Simulation summary

With kinetic Monte Carlo on PET-MAD (a learned potential), we obtain for oxygen on Ir(111), after 30 L of O2 at 200 K an O* coverage of 0.70 ML.
With LDA (CP2K, on a learned potential's structure, mesh ang: 28, transmission mesh ang: 130), we obtain for a Σ19(116) grain boundary in Mo with S at interstitial site 1 a resistance-area product of 1.142 fΩ m².
Calculations on In_Si in the film at the a-Ti0.50Si0.50/Si interface (sample 11, site 1, neighbors: 6 Ti, 2 Si) with HSE06 + spin-orbit coupling yield a ΔE_seg (bulk reference) of -0.82 eV and a ΔSBH for electrons of 0.031 eV.
Calculations on a Σ17(410) grain boundary in Cu with O for its roomy atom with r2SCAN yield a grain boundary segregation energy per defect of -0.95 eV, a GB energy of 0.4 J/m2, a grain boundary expansion of 0.924 Å and a resistance-area product of 0.826 fΩ m².
With ωB97M-V (PySCF, def2-TZVPD), we obtain for the insertion BF + H3SiH2Si–NH2 → H3SiH2Si–BF–NH2 an energy barrier of the insertion reaction of 9.32 kJ/mol.
With r²SCAN (CP2K, relaxed, arrangements: 3, cutoff ry: 1400), we obtain for Ge hopping along O-Si⁴⁺-O at a Si(110)/SiO2 interface, model D (around 8: Si-O-Si 127° and 136°) a formation energy with the atom's chemical potential taken in crystalline Si of 2.88 eV.
With r²SCAN (CP2K, on a learned potential's structure), we obtain for the silicon atom jump along Si(0)–Si(III)–O at entry 25 (2.37 Å Si–Si bond, 141° Si–O–Si angle) of a rough interface between Si(001) and SiO2 a formation energy with the atom's chemical potential taken in crystalline Si of 3.29 eV.
Calculations on the Si jump Si³⁺ → Ge → Si⁴⁺ with germanium in place of the bridging oxygen in Si(001)/SiO2 interface model A (across no. 4, Si-O-Si bond angle of 131°) with HSE06 (VASP, on a learned potential's structure, mesh: 2) yield a reaction energy of the hop of -1.44 eV.
Calculations on the Si/amorphous Ti0.50Si0.50 interface (sample 11) with S in place of Si at site 3 of layer 1 (neighboring atoms: 6 Ti and 2 Si) with r²SCAN (VASP, unrelaxed, k points: 4) yield a ΔE_seg (bulk reference) of -1.81 eV and a ΔSBH for electrons of -0.027 eV.
With HSE06 + spin-orbit coupling, we obtain for the Si/amorphous Ti0.50Si0.50 interface (sample 26) with P in place of Si at site 2 of layer 2 (neighboring atoms: 1 Ti and 4 Si) a ΔE_seg (bulk reference) of -0.55 eV and a ΔSBH for electrons of -0.110 eV.
With the mean of r²SCAN and BEEF-vdW, we obtain for O2 on Pt(111) at +2% strain, with oxygen at 1/2 ML a barrier to O2 dissociation of 1.49 eV, an O2 adsorption energy (dissociative) of -0.06 eV and a work function of the surface without the incoming O2 of 6.12 eV.
Calculations on C substituting for Ge in plane 1 at the interface of amorphous Ti0.50(Si,Ge)0.50 on Si0.5Ge0.5 (site 3, with 3 Ti, 1 Ge and 1 Si neighbors, sample 13) with r2SCAN yield a ΔV on dopant incorporation of -6.65 Å3, an energy remaining after the dopant is removed of 0.00067 eV and an absolute value of the volume change that persists after the dopant is removed of 0.079 Å3.